Formula	System	Method	Remark	Result
O interstitial in amorphous In-Ga-O (In:Ga = 3:1)	charge -2, as an oxide ion, with O bonded to In at 2.10 Å, In at 2.17 Å, In at 2.21 Å, In at 2.31 Å	r2SCAN	a learned potential made the glass	largest harmonic vibrational wavenumber with only the defect atoms free to move 556 1/cm
F interstitial defect in amorphous In2O3	Q = -1, fluoride ion, CN = 3, r(In–F) = 2.29/2.29/2.56 Å	r2SCAN	a learned potential made the glass	largest harmonic vibrational wavenumber with only the defect atoms free to move 328 1/cm; QTAIM charge of that F atom -0.82 e